DFT results

AlScGa4Y2N8 (space group Amm2), uniaxial strain ε = -3% along [001] by GGA-PBEsol -> median energy of the optical transitions 5.791 eV, energy relative to the unstrained cell 1.575 meV/atom, uniaxial stress, positive in tension -1.077 GPa
Sn3Cu2Ag2Pd5 (space group Imm2), uniaxial strain ε = +2.4% along [001] by r²SCAN -> lattice constant a 3.969 Å, lattice constant b 11.80 Å, lattice constant c 8.399 Å, density 10.39 g/cm³, mean distance to the nearest neighbour 2.715 Å, shortest distance from Ag to its first shell of neighbours 2.728 Å